First-principles data

When the reaction Al(CH3)* + F* + Al(CH3)3(g) → Al(CH3)2* + AlF(CH3)2(g) at the added Al atom (originally bonded to 5 F) on α-AlF3(01-12) decorated with a single added AlF3 unit (periodic surface cell, 1.92 nm² in area) is calculated with rev-vdW-DF2//r²SCAN+rVV10 (remark: not checked against measurements), the ligand uptake energy (negative = exothermic) is 0.11 eV.

When Si–O bond cleavage in the silicon oxynitride cluster model SiF3-OSi(NH2)3 by HF in aqueous solution (3 additional explicit waters, etchant concentration 1 mol/L, associative mechanism, alternative to the lowest-energy path located) is calculated with LC-ωPBE-D3(BJ)/SMD//B3LYP-D4 (remark: this method missed its lab check), the Gibbs free energy barrier at 25 °C (largest rise from the reactants or any preceding minimum) is 41.9 kJ/mol.

We ran LAK on r²SCAN geometries on an O atom (bonded to 3 In; 3.53 Å from the defect) at interstitial H (charge +1; as a hydroxyl; nearest metals Ga at 2.4 Å, Zn at 2.6 Å, In at 2.7 Å, Ga at 2.8 Å and In at 2.9 Å) in a-In–Ga–Zn–O with cation ratio In:Ga:Zn = 2:2:1 (remark: such values missed their lab check; a learned potential made the glass) and found that its ¹⁷O quadrupolar coupling constant C_Q is 4.07 MHz.

When a surface Ru atom (bonded to 6 Al and 4 Ru, and to N of the adsorbate; 0.2 Å above the adsorbate-free surface's top heavy atom) beside intact adsorbed SiMe3(NMe2) on clean (110) surface of RuAl (surface concentration Γ = 1.00 nm⁻²) is calculated with PBEsol ΔSCF on r²SCAN+rVV10 geometries (remark: its lab check passed, but had no case like this), the ruthenium 3d5/2 core-electron binding energy shift (ΔCEBE) from the same level in the substrate is 0.15 eV.

We ran ωB97M-V//ωB97X-D3(BJ) on the reaction VS2⁺(g, rearranged) → VS⁺(g) + S(g) (remark: not checked against measurements; unsure, as CCSD(T) disagrees; spin-contaminated) and found that its dissociation energy D_0 is 4.10 eV.

We ran ωB97M-V//ωB97X-D3(BJ) on the gas-phase dissociative electron attachment e⁻ + InCl2(PH3) → InCl(PH3) + Cl⁻ (remark: not checked against measurements) and found that its 0 K thermochemical threshold energy is -1.46 eV.

We ran HSE06-D3(BJ)//r²SCAN+rVV10 on the etch step (*N)2HfF2 + HF(g) → (*N)HfF3 + *NH (HF breaking the Hf-N back bond; once the site has reacted with 1 HF; Hf in place of the reacting Si atom; the site also has a dative bond to *NH; the site also has a dative bond to *NH2) on β-Si3N4(0001) with a mixed termination of 6.0 NH2 nm⁻² and 6.0 NH nm⁻² (simulation box with 1.50 nm² in-plane area) and found that its calculated electronic band gap of the thin slab prior to the step, with surface states included is 4.52 eV, its highest occupied orbital energy of the initial slab on the absolute vacuum scale is -5.33 eV and its slab conduction band minimum (CBM) including surface states, relative to vacuum, before reaction is -0.81 eV.

When the V(O)–H(i) complex in hexagonal La2O3 in P-3m1 (charge -2, spin 3/2, on the O site with 4 La at a mean 2.39 Å, about C3v symmetry, nucleus: H with 4 La at 2.33 to 2.44 Å, part of the defect, 3.63 Å from the atom with the most spin) is calculated with PBEsol on HSE06 geometries (remark: the ground state is unsure), the ¹H isotropic hyperfine coupling constant is -6.48 MHz, the T(¹H) (A∥ = A_iso + 2T) is 1.71 MHz and the Voronoi spin population of the atom is 0.291 electrons.